Q: What does HSE06+rVV10 on r2SCAN+rVV10 geometries give for single Ca atom on freestanding 1H-phase MoS$_2$ monolayer with both S atoms removed from each of two neighbouring columns (remark: not checked against measurements; assumes that the spin changes freely)?
A: The through-sheet diffusion barrier from where the atom lands is 3.52 eV.

Task: estimate the RPBE on r2SCAN+rVV10 geometries result for one molybdenum atom on free-standing monolayer 1H-WSe$_2$ with oxygen in place of one selenium of the upper face (remark: not checked against measurements; assumes that the spin changes freely).
Answer: ΔE‡ for downward passage through the sheet, relative to the landing site on the upper face 0.60 eV and through-sheet diffusion barrier from below, starting at the landing site 0.59 eV

Task: estimate the rev-vdW-DF2 on r2SCAN+rVV10 geometries result for one Mg atom on a substrate-free 1T-TiS$_2$ single layer with an isolated S vacancy in the upper atomic plane of S (remark: not checked against measurements; a trap on the path costs more to leave; assumes that the spin changes freely).
Answer: ΔE‡ for downward passage through the sheet, relative to the landing site on the upper face 1.62 eV and through-sheet diffusion barrier from below, starting at the landing site 2.11 eV

Q: What does r2SCAN+rVV10 give for one lithium atom on free-standing monolayer 1H-WS$_2$ with a vacancy of one tungsten and three of its sulfur neighbours (cut from the upper face) (remark: not checked against measurements; leaving the opening costs more)?
A: The ΔE‡ for downward passage through the sheet, relative to the landing site on the upper face is 0.29 eV and the through-sheet diffusion barrier from below, starting at the landing site is 0.34 eV.

Q: What does RPBE on r2SCAN+rVV10 geometries give for one Nb atom on free-standing pristine graphene (remark: not checked against measurements; assumes that the spin changes freely)?
A: The through-sheet diffusion barrier from where the atom lands is 6.16 eV.

Q: What does r2SCAN+rVV10 give for single Li atom on free-standing monolayer 1H-MoSe$_2$ with a V_MoSe6 vacancy complex (one Mo and its six Se neighbours missing) (remark: not checked against measurements; the top is a crossing of two electronic states; the empty opening is metastable; assumes that the spin changes freely; leaving the opening costs more; this method shows no barrier at that structure)?
A: The through-sheet diffusion barrier from where the atom lands is -0.02 eV.

Task: estimate the HSE06+rVV10 on r2SCAN+rVV10 geometries result for single Na atom on freestanding GaS monolayer with one S vacancy in the top S layer (remark: not checked against measurements).
Answer: ΔE‡ for downward passage through the sheet, relative to the landing site on the upper face 3.10 eV and through-sheet diffusion barrier from below, starting at the landing site 3.23 eV

Task: estimate the HSE06+rVV10 on r2SCAN+rVV10 geometries result for one K atom on free-standing monolayer 1T-HfS2 with one S vacancy in the upper face (remark: not checked against measurements).
Answer: ΔE‡ for downward passage through the sheet, relative to the landing site on the upper face 4.55 eV and through-sheet diffusion barrier from below, starting at the landing site 4.42 eV

Task: estimate the RPBE on r2SCAN+rVV10 geometries result for one W atom on free-standing monolayer 1H-WSe2 with two neighbouring Se vacancies in the upper face (remark: not checked against measurements; from below, a trap on the path costs more to leave; leaving the opening costs more).
Answer: ΔE‡ for downward passage through the sheet, relative to the landing site on the upper face 1.90 eV and through-sheet diffusion barrier from below, starting at the landing site 0.35 eV

Task: estimate the rev-vdW-DF2 on r2SCAN+rVV10 geometries result for lone vanadium atom on a free-standing one-layer 1T-ZrS$_2$ membrane with one missing S atom in the top face (remark: not checked against measurements; assumes that the spin changes freely).
Answer: ΔE‡ for downward passage through the sheet, relative to the landing site on the upper face 1.38 eV and through-sheet diffusion barrier from below, starting at the landing site 2.38 eV

Q: What does rev-vdW-DF2 on r2SCAN+rVV10 geometries give for one Ca atom on free-standing pristine monolayer 1T-TiS2 (remark: not checked against measurements)?
A: The through-sheet diffusion barrier from where the atom lands is 4.26 eV.

Q: What does rev-vdW-DF2 on r2SCAN+rVV10 geometries give for one Cr atom on free-standing graphene with a 21.8° tilt boundary of pentagons and heptagons (remark: not checked against measurements)?
A: The through-sheet diffusion barrier from where the atom lands is 4.41 eV.

Q: What does HSE06+rVV10 on r2SCAN+rVV10 geometries give for one Fe atom on free-standing monolayer 1H-MoS2 with O in place of one S of the upper face (remark: not checked against measurements)?
A: The ΔE‡ for downward passage through the sheet, relative to the landing site on the upper face is 3.00 eV and the through-sheet diffusion barrier from below, starting at the landing site is 2.80 eV.

Task: estimate the r2SCAN+rVV10 result for lone vanadium atom on a free-standing one-layer 1T-SnS$_2$ membrane with one missing S atom in the top face (remark: not checked against measurements; a trap on the path costs more to leave; from below, a trap on the path costs more to leave; assumes that the spin changes freely).
Answer: ΔE‡ for downward passage through the sheet, relative to the landing site on the upper face 0.79 eV and through-sheet diffusion barrier from below, starting at the landing site 1.34 eV

Task: estimate the rev-vdW-DF2 on r2SCAN+rVV10 geometries result for one cesium atom on a free-standing graphene sheet with a four-atom vacancy (a carbon atom and its three bonded neighbours removed) (remark: not checked against measurements).
Answer: through-sheet diffusion barrier from where the atom lands 6.96 eV

Task: estimate the HSE06+rVV10 on r2SCAN+rVV10 geometries result for one Pb atom on free-standing monolayer h-BN with a divacancy (remark: not checked against measurements; leaving the opening costs more).
Answer: through-sheet diffusion barrier from where the atom lands 2.27 eV

Task: estimate the r2SCAN+rVV10 result for a single Hf atom on free-standing graphene with a four-atom hole made by removing one C and the three atoms bonded to it, whose 6 rim atoms each carry one H (remark: not checked against measurements; assumes that the spin changes freely; leaving the opening costs more).
Answer: through-sheet diffusion barrier from where the atom lands 0.18 eV

Task: estimate the HSE06+rVV10 on r2SCAN+rVV10 geometries result for single Mo atom on freestanding 1H-phase MoSe$_2$ monolayer with both Se atoms removed from each of two neighbouring columns (remark: not checked against measurements; leaving the opening costs more).
Answer: through-sheet diffusion barrier from where the atom lands 1.05 eV

Task: estimate the HSE06+rVV10 on r2SCAN+rVV10 geometries result for a single Mo atom on free-standing graphene with a V_C monovacancy, 4% biaxial tensile strain (remark: not checked against measurements; leaving the opening costs more).
Answer: through-sheet diffusion barrier from where the atom lands 2.57 eV

Q: What does r2SCAN+rVV10 give for isolated Ru atom on suspended pristine single-layer h-BN (remark: not checked against measurements; the top is a crossing of two electronic states)?
A: The through-sheet diffusion barrier from where the atom lands is 5.51 eV.

Q: What does RPBE on r2SCAN+rVV10 geometries give for Re adatom on substrate-free graphene with a V$_2$ (divacancy) defect (remark: not checked against measurements; leaving the opening costs more)?
A: The through-sheet diffusion barrier from where the atom lands is 1.74 eV.

Task: estimate the RPBE on r2SCAN+rVV10 geometries result for one scandium atom on an unsupported 1H-WSe$_2$ monolayer with a pair of selenium vacancies stacked directly above one another in the two faces (remark: not checked against measurements).
Answer: through-sheet diffusion barrier from where the atom lands 3.07 eV

Task: estimate the HSE06+rVV10 on r2SCAN+rVV10 geometries result for single Mg atom on freestanding GaSe monolayer with one Se vacancy in the top Se layer (remark: not checked against measurements; a trap on the path costs more to leave; from below, a trap on the path costs more to leave; leaving the opening costs more).
Answer: ΔE‡ for downward passage through the sheet, relative to the landing site on the upper face 0.72 eV and through-sheet diffusion barrier from below, starting at the landing site 0.47 eV

Q: What does HSE06+rVV10 on r2SCAN+rVV10 geometries give for Co adatom on freestanding perfect graphene, biaxially stretched by 6% (remark: not checked against measurements)?
A: The through-sheet diffusion barrier from where the atom lands is 2.76 eV.

Task: estimate the rev-vdW-DF2 on r2SCAN+rVV10 geometries result for single Cs atom on freestanding pristine monolayer 1T-PtSe$_2$ (remark: not checked against measurements; may not be converged).
Answer: through-sheet diffusion barrier from where the atom lands 5.63 eV

Task: estimate the r2SCAN+rVV10 result for single Au adatom on a free-standing h-BN monolayer containing a single N vacancy (remark: not checked against measurements).
Answer: ΔE‡ for downward passage through the sheet, relative to the landing site on the upper face 3.46 eV and through-sheet diffusion barrier from below, starting at the landing site 3.46 eV

Q: What does r2SCAN+rVV10 give for one Y atom on suspended single-layer 1H-MoS$_2$ with a pair of neighbouring V_S in the upper face (remark: not checked against measurements; the top is a crossing of two electronic states)?
A: The ΔE‡ for downward passage through the sheet, relative to the landing site on the upper face is 5.02 eV and the through-sheet diffusion barrier from below, starting at the landing site is 3.37 eV.

Task: estimate the RPBE on r2SCAN+rVV10 geometries result for isolated cobalt atom on a free-standing hexagonal BN monolayer with a divacancy (remark: not checked against measurements; leaving the opening costs more).
Answer: through-sheet diffusion barrier from where the atom lands 0.26 eV

Q: What does r2SCAN+rVV10 give for single Ru atom on freestanding pristine monolayer 1T-SnS$_2$ (remark: not checked against measurements; assumes that the spin changes freely)?
A: The through-sheet diffusion barrier from where the atom lands is 1.82 eV.

Task: estimate the RPBE on rev-vdW-DF2 geometries result for 1H-TaS$_2$ monolayer, free-standing, with one top-side S point vacancy and one Mn atom (remark: not checked against measurements; assumes that the spin changes freely).
Answer: ΔE‡ for downward passage through the sheet, relative to the landing site on the upper face 2.52 eV and through-sheet diffusion barrier from below, starting at the landing site 2.55 eV

Task: estimate the r2SCAN+rVV10 result for one Ag adatom on freestanding perfect 1H-WSe$_2$ monolayer with the in-plane lattice expanded by 2% biaxially (remark: not checked against measurements).
Answer: through-sheet diffusion barrier from where the atom lands 3.25 eV

Q: What does HSE06+rVV10 on r2SCAN+rVV10 geometries give for one Pt atom on a substrate-free 1T-ZrS$_2$ single layer with an isolated S vacancy in the upper atomic plane of S (remark: not checked against measurements)?
A: The ΔE‡ for downward passage through the sheet, relative to the landing site on the upper face is 2.50 eV and the through-sheet diffusion barrier from below, starting at the landing site is 1.06 eV.